DFT results

| Compound | Space group | System | Method | Remark | Work function φ [eV] |
|---|---|---|---|---|---|
| CoPtW₂(100) surface | I4/mmm | film 9.4 angstroms in thickness | HSE03+SOC | - | 4.51 |
| Zr5Te4 | I4/m | (101) surface, 7.2 Å film | DFT-PBEsol | - | 3.65 |
| Co₄Fe₃ | - | slab cut parallel to the (001) plane, approx. thickness: 10 Å, orientation: {100} (parent cubic basis), substitution: Mn for outermost Co | DFT (r2SCAN) | - | 3.61 |
| Al₂Ge₂Sr₃ | - | slab cut parallel to the (010) plane, ~7 Å thick | DFT (r2SCAN) | - | 3.38 |
| B₆Sc₂Ti(10-10) surface | P6/mmm | film 4.6 angstroms in thickness | DFT-PBEsol | - | 4.04 |
| CoPd2 | Immm | (001) surface, 8.1 Å film | BLYP | - | 4.19 |
| MoRu2Al | - | (110) film, about 8 Å thick | MVS | - | 4.80 |
| Ag₅Pt | - | slab cut parallel to the (10-10) plane, ~13 Å thick ({11-20} of the parent hexagonal lattice) | DFT-PBEsol | - | 4.45 |
| C₂N₂Nb₃Ti(100) surface | I4/mmm | film 4.4 angstroms in thickness | hybrid DFT (HSE06) | doubtful | 2.86 |
| TiMoC | I41md | (110) surface, 4.5 Å film | hybrid DFT (HSE06) | - | 3.39 |
| ordered W₀.₅Mo₀.₅Ge | - | slab cut parallel to the (11-20) plane, thickness ≈ 10 Å, C substituted for the outermost Ge | DFT (r2SCAN) | - | 3.87 |
| Fe2NiAs | I4/mmm | (100) surface, 5.2 Å film | DFT-PBEsol | - | 4.52 |
| Au2SnBi | Pmmn | (100) surface, 8.8 Å film | DFT-PBEsol | - | 4.39 |
| ordered Mg₀.₅Zn₀.₅HfPt₂(10-10) surface | R-3m | film 6.5 angstroms in thickness | HISS | - | 3.93 |
| Na₂Se₄TaV(11-20) surface | P-6m2 | film 6.9 angstroms in thickness | DFT-PBEsol | - | 3.75 |
| Nb₆RhW(100) surface | I4/mmm | film 9.1 angstroms in thickness | hybrid DFT (HSE06) | - | 4.39 |